Simulation summary

## bare (0001) face of ruthenium, reaction [C12H28NSi]* + HfCl4 → Cl* + [C12H28NSi]HfCl3* at a full inhibitor layer of (dimethylamino)dimethyl(octyl)silane (bound by SiMe2(nOct)(NMe2) → SiC12H28N* + ½ H2; 1.9 per nm²), less one molecule per cell,, in-plane cell area 1.57 nm²
r²SCAN+rVV10 results
remark: not checked against measurements; the reference layer relaxed to a lower form
reaction energy (from the separated reactants to the adsorbed products): -0.47 eV

## amorphous SiO2 with 4.1 OH per nm², carrying the product of O-H* + Mo(MeCp)(CO)2(NO) → O-Mo(CO)2(NO)* + MeCpH, reaction Mo(CO)2(NO)* + H2 → Mo(CO)(NO)(H2)* + CO, 1.45 nm² cell
optB88-vdW//r²SCAN+rVV10 results
remark: not checked against measurements; one patch of a glass that a learned potential made; the slab has a lower form
reaction energy (from the separated reactants to the adsorbed products): 1.17 eV
reaction energy (from the separated reactants to the separated products): 1.54 eV
desorption energy of the gaseous product: 0.38 eV

## a-HfO$_{2}$ with an OH site density of 6.7 sites/nm², reaction HfCl4 → HfCl3* + Cl* at a full inhibitor layer of butyltrihydroxysilane (bound by Si(nBu)(OH)3 + OH* → SiC4H11O3* + H2O; 4.2 per nm²), in-plane cell area 1.19 nm²
rev-vdW-DF2//r²SCAN+rVV10 results
remark: not checked against measurements; one patch of a glass that a learned potential made; the reference layer relaxed to a lower form
reaction energy (from the separated reactants to the adsorbed products): 0.27 eV

## bare (110) face of tungsten, reaction C3H7O* + H2 → iPrOH + H* at a full inhibitor layer of isopropanol (bound by iPrOH → C3H7O* + ½ H2; 4.0 per nm²), in-plane cell area 1.48 nm²
optB88-vdW//r²SCAN+rVV10 results
remark: r2SCAN+rVV10 missed its lab check on layers' densities and losses
reaction energy (from the separated reactants to the adsorbed products): 0.34 eV
reaction energy (from the separated reactants to the separated products): 0.89 eV
desorption energy of the gaseous product: 0.55 eV

## bare (110) face of molybdenum, reaction Ru(acac)2(CO)2 → Ru(acac)(CO)2* + acac* (Ru(acac)2(CO)2 = bis(acetylacetonato)dicarbonylruthenium), in-plane cell area 1.54 nm²
r²SCAN+rVV10 results
remark: not checked against measurements; a structure isn't fully relaxed
reaction energy (from the separated reactants to the adsorbed products): -6.39 eV

## bare (100) face of copper, reaction Ru(tmm)(CO)3 → Ru(tmm)(CO)2* + CO* (Ru(tmm)(CO)3 = tricarbonyl(trimethylenemethane)ruthenium) at a full inhibitor layer of butanethiol (bound by BuSH → C4H9S* + ½ H2; 5.9 per nm²), in-plane cell area 1.01 nm²
rev-vdW-DF2//r²SCAN+rVV10 results
remark: not checked against measurements; a product has no bond to the surface, and might desorb; a surface atom is drawn up, over an unknown barrier
reaction energy (from the separated reactants to the adsorbed products): 2.13 eV

## OH-terminated a-WO$_{3}$ (4.1 OH/nm²) as a model for tungsten native oxide, reaction O-H* + Mo(cht)(CO)3 → O-Mo(CO)3(cht·H)* (Mo(cht)(CO)3 = tricarbonyl(cycloheptatriene)molybdenum), in-plane cell area 1.46 nm²
r²SCAN+rVV10 results
remark: not checked against measurements; one patch of a glass that a learned potential made
reaction energy (from the separated reactants to the adsorbed products, with the surface annealed): -1.28 eV

## amorphous MoO3 with 4.1 OH per nm² (a model of molybdenum's native oxide), carrying the product of O-H* + Ru(EtCp)(dmpd) → O-Ru(EtCp)* + Hdmpd, reaction Ru(EtCp)* + H2 → RuH(EtCp)* + H* (with that H on an atom that held the fragment), in-plane cell area 1.46 nm²
HSE06-D3(BJ)//r²SCAN+rVV10 results
remark: not checked against measurements; one patch of a glass that a learned potential made; the precursor's own reaction is doubtful
reaction energy (from the separated reactants to the adsorbed products): -0.72 eV

## Si0.5Ge0.5(100)-(2×1), with one Cl on each dimer atom, reaction Cl* + Si3H8 → H* + SiH(SiH3)2Cl, 1.22 nm² cell
rev-vdW-DF2//r²SCAN+rVV10 results
remark: not checked against measurements; one random arrangement of the alloy
reaction energy (from the separated reactants to the adsorbed products): -0.55 eV
reaction energy (from the separated reactants to the separated products): -0.17 eV
desorption energy of the gaseous product: 0.38 eV

## bare cubic TaN(100), distorted, reaction MoOF4 → MoOF3* + F*, 1.54 nm² cell
rev-vdW-DF2//r²SCAN+rVV10 results
remark: not checked against measurements; its electronic state is in doubt; the ideal slab's distortion is peculiar to this cell
reaction energy (from the separated reactants to the adsorbed products): -6.07 eV

## hydroxylated m-ZrO$_{2}$($\bar{1}$11) with 4.5 bridging OH/nm², reaction Ru(acac)3 → Ru(acac)2* + acac* (Ru(acac)3 = tris(acetylacetonato)ruthenium), in-plane cell area 1.33 nm²
HSE06-D3(BJ)//r²SCAN+rVV10 results
remark: not checked against measurements
reaction energy (from the separated reactants to the adsorbed products): -2.24 eV

## bare amorphous Al2O3, reaction [C6H5N]H* + Ru(EtCp)2 → [C6H5N]Ru(EtCp)* + EtCpH (Ru(EtCp)2 = bis(ethylcyclopentadienyl)ruthenium) at a full inhibitor layer of aniline (bound by aniline → C6H6N* + H*; 2.7 per nm²), 1.11 nm² cell
HSE06-D3(BJ)//r²SCAN+rVV10 results
remark: not checked against measurements; one patch of a glass that a learned potential made
reaction energy (from the separated reactants to the adsorbed products): 1.42 eV

## amorphous Si$_{2}$N$_{2}$O surface terminated with 1.7 NH$_{2}$, 3.4 OH and 3.4 NH groups per nm², reaction N-H* + Hf(MeCp)2Me(OMe) → N-Hf(MeCp)2Me* + MeOH (Hf(MeCp)2Me(OMe) = methoxo(methyl)bis(methylcyclopentadienyl)hafnium), in-plane cell area 1.18 nm²
rev-vdW-DF2//r²SCAN+rVV10 results
remark: not checked against measurements; its edge-sharing tetrahedra may be unusually reactive; one patch of a glass that a learned potential made; the slab has a lower form
reaction energy (from the separated reactants to the adsorbed products): -0.34 eV
reaction energy (from the separated reactants to the separated products): 0.36 eV
desorption energy of the gaseous product: 0.69 eV

## Si(100)-(2×1), with one H on each dimer atom, carrying the product of Si-H* + Ru(cymene)(chd) → Si-Ru(cymene)(chd·H)*, reaction Ru(cymene)(chd·H)* + H2 → Ru(chd·H)(H2)* + cymene (with further changes of bonds), in-plane cell area 1.18 nm²
rev-vdW-DF2//r²SCAN+rVV10 results
remark: not checked against measurements; other bonds change too; the precursor's own reaction is doubtful
reaction energy (from the separated reactants to the separated products): 0.18 eV

## bare (111) face of rhodium, reaction MoCl5 → MoCl4* + Cl* at a full inhibitor layer of butanethiol (bound by BuSH → C4H9S* + ½ H2; 7.0 per nm²), less one molecule per cell,, in-plane cell area 0.99 nm²
rev-vdW-DF2//r²SCAN+rVV10 results
remark: not checked against measurements; includes a rearrangement of the surface; its electronic state is in doubt; r2SCAN+rVV10's magnetism here may be an artefact; the inhibitors move aside, over an unknown barrier; the reference layer relaxed to a lower form
reaction energy (from the separated reactants to the adsorbed products): -1.03 eV

## TiN(111), with a full layer of O in the places of the next N, and H on one O in three, carrying the product of O-H* + MoCp2H2 → O-MoH(C5H5)2* + H2, reaction MoH(C5H5)2* + H2 → MoH2(C5H5)* + CpH, in-plane cell area 0.93 nm²
RPBE//r²SCAN+rVV10 results
remark: not checked against measurements; the precursor's own reaction is doubtful; the reference surface relaxed to a lower form
reaction energy (from the separated reactants to the separated products): -0.85 eV

## (0001) face of 4H-SiC with a single hydrogen atom on every outermost silicon, reaction Ru(tmm)(CO)3 → Ru(tmm)(CO)2* + CO (Ru(tmm)(CO)3 = tricarbonyl(trimethylenemethane)ruthenium), in-plane cell area 0.98 nm²
r²SCAN+rVV10 results
remark: not checked against measurements; on the hexagonally stacked one of this polytype's two terraces
reaction energy (from the separated reactants to the adsorbed products): 1.06 eV
reaction energy (from the separated reactants to the separated products): 1.19 eV
desorption energy of the gaseous product: 0.13 eV

## non-crystalline RuO$_{2}$ skin on Ru(0001) carrying 3.8 OH groups per nm² (native oxide of ruthenium, modelled), reaction [C4H9S]* + Ru(EtCp)2 → EtCp* + [C4H9S]Ru(EtCp) (Ru(EtCp)2 = bis(ethylcyclopentadienyl)ruthenium) at a full inhibitor layer of butanethiol (bound by BuSH + OH* → C4H9S* + H2O; 3.8 per nm²), less one molecule per cell,, in-plane cell area 1.57 nm²
rev-vdW-DF2//r²SCAN+rVV10 results
remark: not checked against measurements; its electronic state is in doubt; one patch of a glass that a learned potential made; the reference layer relaxed to a lower form
reaction energy (from the separated reactants to the separated products): 3.14 eV

## β-Si3N4(0001) with 6.0 OH and 6.0 NH per nm², carrying the product of O-H* + Ru(PhEt)(Et-chd) → O-Ru(PhEt)(Et-chd·H)*, reaction Ru(PhEt)(Et-chd·H)* + H2 → RuH(PhEt)* + Et-chd·H2, in-plane cell area 1.50 nm²
HSE06-D3(BJ)//r²SCAN+rVV10 results
remark: not checked against measurements; the slab has a lower form
reaction energy (from the separated reactants to the adsorbed products): 0.49 eV
reaction energy (from the separated reactants to the separated products): 0.47 eV
desorption energy of the gaseous product: -0.02 eV

## model of the native oxide film on cobalt, wurtzite CoO(0001) with bridging OH at a surface density of 5.7 nm⁻², reaction SiMe2(NMe2)2 → SiMe2(NMe2)* + NMe2* (SiMe2(NMe2)2 = bis(dimethylamino)dimethylsilane), in-plane cell area 1.40 nm²
r²SCAN+rVV10 results
remark: not checked against measurements
reaction energy (from the separated reactants to the adsorbed products): -1.38 eV

## Ge(100)-(2×1):H with one H per dimer atom, reaction Ge-H* + MoCl5 → Ge-MoCl4* + HCl, in-plane cell area 1.28 nm²
r²SCAN+rVV10 results
remark: not checked against measurements
reaction energy (from the separated reactants to the adsorbed products): -0.80 eV
reaction energy (from the separated reactants to the separated products): -0.55 eV
desorption energy of the gaseous product: 0.25 eV

## a-Ta$_{2}$O$_{5}$ with an OH site density of 4.7 sites/nm², reaction MoCl5 → MoCl4* + Cl* at a full inhibitor layer of trimethoxy(propyl)silane (bound by Si(nPr)(OMe)3 + H* → SiC5H13O2* + CH4O; 1.6 per nm²), less one molecule per cell,, in-plane cell area 1.27 nm²
HSE06-D3(BJ)//r²SCAN+rVV10 results
remark: not checked against measurements; in the adsorbed product the ligand only bridges to the surface; one patch of a glass that a learned potential made; the slab has a lower form
reaction energy (from the separated reactants to the adsorbed products): -1.49 eV